Simulation summary

Zn5InTe6 (R3m) by MS2 → mass per unit volume 5.92 g/cm³, density of states at the Fermi level 0.08 per eV per atom
CsNi12CuZn9As2 (P4/mmm) by r2SCAN → mass per unit volume 8.00 g/cm³, atomization energy per atom 3.43 eV per atom, density of states at the Fermi level 0.404 per eV per atom
Ti2W8Se13S16 (P-1) by r2SCAN+rVV10 → mass per unit volume 6.05 g/cm³, ΔE vs. competing phases 45 meV/atom, atomization energy per atom 4.86 eV per atom
ZrTaGa4 (Pmmm) by r2SCAN → mass per unit volume 9.10 g/cm³, atomization energy per atom 4.56 eV per atom, density of states at the Fermi level 0.313 per eV per atom
Zr4Si3As4Te (Pmm2) by r2SCAN → mass per unit volume 6.35 g/cm³, ΔE vs. competing phases 59 meV/atom, atomization energy per atom 5.07 eV per atom, density of states at the Fermi level 0.26 per eV per atom
SrHf2Ta2N5 (R-3m) by r2SCAN → mass per unit volume 12.00 g/cm³, ΔE vs. competing phases 169 meV/atom, atomization energy per atom 6.85 eV per atom, density of states at the Fermi level 0.32 per eV per atom
Ba3ZnRuIrO9 (P-3m1) by r2SCAN+rVV10 → mass per unit volume 7.48 g/cm³, ΔE vs. competing phases 6 meV/atom, atomization energy per atom 5.32 eV per atom
La2O3 (R-3c) by r2SCAN+rVV10 → mass per unit volume 6.22 g/cm³, ΔE vs. competing phases 62 meV/atom, atomization energy per atom 7.06 eV per atom; vs experimental value: La2O3 (P-3m1): density = 6.51 g/cm³ (approximate), cohesive energy = 7.04 eV per atom
Si4B6O17 (C2) by r2SCAN+rVV10 → mass per unit volume 1.41 g/cm³, ΔE vs. competing phases 131 meV/atom, atomization energy per atom 6.57 eV per atom
V2B5 (P6/mmm), ISPIN = 1 by r2SCAN → mass per unit volume 4.83 g/cm³, atomization energy per atom 6.34 eV per atom, density of states at the Fermi level 0.374 per eV per atom
Cu6Be17Ga (R3m) by r2SCAN → mass per unit volume 4.69 g/cm³, ΔE vs. competing phases 18 meV/atom, atomization energy per atom 3.88 eV per atom, density of states at the Fermi level 0.10 per eV per atom
Sc2NI (P63/mmc) by r2SCAN → mass per unit volume 5.37 g/cm³, ΔE vs. competing phases 261 meV/atom, atomization energy per atom 4.86 eV per atom, density of states at the Fermi level 0.32 per eV per atom
NiSn (Cmcm) by r2SCAN → mass per unit volume 9.12 g/cm³, ΔE vs. competing phases 112 meV/atom, atomization energy per atom 4.05 eV per atom, density of states at the Fermi level 0.46 per eV per atom
ZnScGaTiO6 (P2/m) by r2SCAN → mass per unit volume 4.71 g/cm³, atomization energy per atom 5.81 eV per atom
CuVMoO6 (P-1) by r2SCAN+U+rVV10 → mass per unit volume 4.96 g/cm³, ΔE vs. competing phases 20 meV/atom
Na4GaVN4 (P21/c) by r2SCAN → mass per unit volume 3.06 g/cm³, atomization energy per atom 3.63 eV per atom
K3BiO (C2/m) by r2SCAN+rVV10 → mass per unit volume 3.27 g/cm³, ΔE vs. competing phases 24 meV/atom, atomization energy per atom 2.61 eV per atom
In10Ga4Se21 (P31c) by r2SCAN+rVV10 → mass per unit volume 5.37 g/cm³, ΔE vs. competing phases 20 meV/atom, atomization energy per atom 3.39 eV per atom
Li7Pt2Ag9Sn6 (P3m1) by r2SCAN → mass per unit volume 8.42 g/cm³, ΔE vs. competing phases 31 meV/atom, atomization energy per atom 3.13 eV per atom, density of states at the Fermi level 0.25 per eV per atom
Al2O3 (P-3m1), ISPIN = 1 by r2SCAN+rVV10 → mass per unit volume 3.32 g/cm³, atomization energy per atom 6.33 eV per atom; vs experimental value: Al2O3 (hexagonal, R-3c): density = 4 g/cm³; Al2O3 (phase not stated): cohesive energy = 3077 kJ/mol (atomization enthalpy at 298 K, from tabulated formation and atomization enthalpies, thermochemical cycle)
Heusler Ru2TaGa by r2SCAN+rVV10 → mass per unit volume 13.03 g/cm³, ΔE vs. competing phases -170 meV/atom, atomization energy per atom 6.85 eV per atom
PtCu2Si3 (P63/mmc) by r2SCAN → mass per unit volume 8.07 g/cm³, ΔE vs. competing phases 340 meV/atom, atomization energy per atom 4.50 eV per atom, density of states at the Fermi level 0.16 per eV per atom
NbSi (Pnma) by r2SCAN → mass per unit volume 6.54 g/cm³, ΔE vs. competing phases 59 meV/atom, atomization energy per atom 6.13 eV per atom, density of states at the Fermi level 0.54 per eV per atom
KNaPbPt2Ir4B7N7Te12 (P1) by r2SCAN+rVV10 → mass per unit volume 6.91 g/cm³, atomization energy per atom 5.21 eV per atom